hydroxylated monoclinic HfO2(-111), with 2.3 terminal OH and 2.3 bridging OH per nm², surface Hf atom (bonded to 6 O, and to S of the adsorbate; 1.8 Å below the adsorbate-free surface's top heavy atom) beside intact adsorbed EtSH, coverage 0.76 per nm²; r2SCAN ΔSCF on r2SCAN+rVV10 geometries (remark: its lab check passed, but had no case like this; less sure for a transition metal in a compound); core-level Hf 4f7/2 binding-energy shift (relative to the substrate's own line) 0.10 eV; initial-state part of the Hf 4f7/2 shift (relative to the substrate's own line) 0.11 eV; final-state (screening) part of the Hf 4f7/2 shift (relative to the substrate's own line) -0.01 eV
α-cristobalite SiO2(101) slab with single (Q3) silanols at a coverage of 4.9 nm⁻², Hf atom (in C10H18HfNO; bonded to O, N and 5 C, and to O of the surface) of the adsorbed product of the step O-Hf(C5H5)(NMe2)2* + iPrOH → O-Hf(C5H5)(NMe2)(OiPr)* + HNMe2 (earlier: HfCp(NMe2)3 binds at O-H and loses NMe2 as HNMe2), adsorbed at a surface density of 0.61 × 10¹⁴ per cm²; PBEsol ΔSCF on r2SCAN+rVV10 geometries (remark: not checked against measurements; the product may have lower forms; less sure for a transition metal in a compound); core-level Hf 4f7/2 binding-energy shift (relative to Hf bonded to 3 N and 5 C in gaseous HfCp(NMe2)3) 1.00 eV
β-Si3N4(0001) with 6.0 OH and 6.0 NH per nm², Hf atom (in Cl3Hf; bonded to 3 Cl, and to O of the surface) of the adsorbed product of the step O-H* + HfCl4 → O-HfCl3* + HCl, coverage 0.67 per nm²; PBEsol ΔSCF on r2SCAN+rVV10 geometries (remark: not checked against measurements; the surface is metastable, as it has a lower form; the product may have lower forms; less sure, as electrons probably drifted into a level that the hole pulls down; less sure for a transition metal in a compound); core-level Hf 4f7/2 binding-energy shift (relative to Hf bonded to 4 Cl in gaseous HfCl4) -0.90 eV